Computed values

Formula  System  Theory  Remark  Result
polar orthorhombic (Pca21) Hf0.5Zr0.5O2 with N on 3.12% of the anion sites and compensating vacancies on 1.56% of the O sites  stress-free, one quasi-random Hf16Zr16O61N2 cell, uniform polarization reversal with the polar and spacer layers swapping roles  r2SCAN+rVV10  -  average volume per cation in the transition-state structure 33.70 Å³; calculated E_g (at the transition state) 3.5 eV
tetragonal (P42/nmc) ZrO2 with Sr on 3.12% of the cation sites and compensating vacancies on 1.56% of the O sites  clamped to the polar phase's (111) plane at -2% biaxial strain, in its own lowest orientation, one quasi-random Zr31SrO63 cell  r2SCAN+rVV10  -  volume per cation site 33.74 Å³; half the trace of the in-plane stress tensor (tensile positive) -2.2 GPa
layered hexagonal (held flat) Ga0.75Sc0.25N with Gd on 2.08% of the cation sites  stress-free, one quasi-random Ga35Sc12GdN48 cell  r2SCAN+rVV10  -  volume per cation site 23.34 Å³; axial ratio c/a 1.334
wurtzite AlN with Lu on 50% of the cation sites  stress-free, one quasi-random Al24Lu24N48 cell  r2SCAN+rVV10  -  volume per cation site 26.06 Å³; axial ratio c/a 1.477; average internal parameter u 0.4058
polar orthorhombic (Pca21) ZrO2 with Mg on 3.12% of the cation sites and compensating vacancies on 1.56% of the O sites  (111) film at -2% biaxial strain, one quasi-random Zr31MgO63 cell, lowest unconstrained path found for polarization reversal in 32 formula units  r2SCAN+rVV10  -  average volume per cation in the transition-state structure 33.46 Å³; calculated E_g (at the transition state) 4.2 eV
Sc-substituted wurtzite AlN (33.3% of all cation sites) with substitution limited to every second c-plane cation layer  Al₃₂Sc₁₆N₄₈ cell at its equilibrium lattice parameters  r2SCAN+rVV10  -  volume per cation site 23.20 Å³; axial ratio c/a 1.560; average internal parameter u 0.3890
tetragonal (P42/nmc) HfO2 with La on 6.25% of the cation sites and compensating vacancies on 1.56% of the O sites  clamped to the polar phase's (111) plane at 0% biaxial strain, in its own lowest orientation, one quasi-random Hf30La2O63 cell  r2SCAN+rVV10  the tetragonal cell is distorted, and is tetragonal only on average  volume per cation site 33.77 Å³; half the trace of the in-plane stress tensor (tensile positive) 0.2 GPa
La-doped tetragonal (P42/nmc) Hf₀.₇₅Zr₀.₂₅O₂ with La on 6.25% of cation sites and compensating vacancies on 1.56% of O sites  σ = 0, single SQS configuration, Hf₂₃Zr₇La₂O₆₃  r2SCAN+rVV10  the tetragonal cell is distorted, and is tetragonal only on average; the atoms moved further after the cell was relaxed, which leaves some stress  volume per cation site 33.85 Å³